{"compound": "short-circuited CoAl(110)/Hf0.5Zr0.5O2(001)/CoAl(110) capacitor with a ferroelectric Pca2_1 film", "system": "8 cation layers thick, ordered alloy, CsCl-type CoAl strained to match the film, abrupt interfaces, single domain, polarization relative to cubic fluorite", "method": "r2SCAN+rVV10", "remark": "not checked against measurements; the electrode is strained by up to 6.9%; sensitive to spin", "E⊥ in the film (normal to the film plane, negative if opposing P) [MV/cm]": 4.9}
{"compound": "ferroelectric orthorhombic HfO2", "system": "hydrogen interstitial adjacent to a substitutional nitrogen impurity at the oxygen site (H_i–N_O), lowest-energy configuration for each charge state", "method": "r2SCAN", "remark": "its two charges lie on unlike sites or axes; not checked against measurements", "transition level (2-/0) above Ev [eV]": 3.78, "pressure coefficient of the (0/-2) charge transition level with respect to the valence band edge [meV/GPa]": 13, "pressure coefficient of EC − ε(0/-2) [meV/GPa]": -2}